With DFT (PBEsol), we obtain for Ga3PAs2 (10-10) (space group P6_3mc) (slab thickness = 3.4 Å) a surface energy of 0.5 J/m2.

With DFT (PBE), we obtain for ordered W0.5Mo0.5 (100) (space group Cmmm) (slab thickness = 7.9 Å) a surface energy of 3.7 J/m2.

Calculations on MnP-type palladium monosilicide (001) (space group Pnma) (slab thickness = 12.2 Å) with DFT (PBE) (remark: doubtful: it includes the strain energy of another functional's geometry) yield a surface energy of 1.5 J/m2.

With DFT (PBE), we obtain for ordered Zr0.5Ti0.5Si (100) (space group Pmn2_1) (slab thickness = 3.7 Å) a surface energy of 1.9 J/m2.

Calculations on Li4AlTaO6 (010) (space group Amm2) (slab thickness = 15.5 Å) with vdW-DF-C09 (remark: doubtful: it includes the strain energy of another functional's geometry) yield a surface energy of 0.8 J/m2.

With MACE-MPA-0 (machine-learned potential), we obtain for Pt2B (10-10) (space group P6_3/mmc) (slab thickness = 10.2 Å) (remark: doubtful: the cells may differ in a second way, such as a distortion that only some of them made, so their differences needn't come from the stated change) a surface energy of 1.1 J/m2.

Calculations on GeSiCSn (11-20) (space group R3m) (slab thickness = 5.6 Å) with DFT (PBEsol) yield a surface energy of 1.2 J/m2.

Calculations on the (11-20) surface of Mg2AsI (space group R3m) (4.4 Å film) with DFT (PBEsol) yield a surface energy of 0.3 J/m2.

With DFT (PBEsol), we obtain for the (100) surface of FeSeS (space group Pmn21) (6.9 Å film) (remark: doubtful) a surface energy of 1.5 J/m2.

With DFT (PBEsol), we obtain for the (0001) surface of ZnAg3 (space group P63/mmc) (9.3 Å film) a surface energy of 1.0 J/m2.

Calculations on RuRh (11-20) (space group P-6m2) (slab thickness = 6.7 Å) with DFT (PBEsol) yield a surface energy of 3.3 J/m2.

Calculations on In2GaP3 (100) (space group I-4m2) (slab thickness = 6.1 Å) with RPBE (remark: doubtful: it includes the strain energy of another functional's geometry) yield a surface energy of 0.5 J/m2.